DFT results

* Al atom adsorbed on Al-terminated D022-Al$_{3}$Hf(101), ideal bulk truncation, energetically most favorable termination: GGA-PBEsol (remark: not checked against measurements) effective formation energy (against the bulk, stoichiometric crystal at 300 °C) 0.88 eV
* hafnium disilicide (Cmcm), Hf vacancy (V$_{\mathrm{Hf}}$): RPBE (remark: the same calculation in r2SCAN missed its lab check on diffusion in compounds) effective formation energy (stoichiometric crystal at 300 °C) 0.57 eV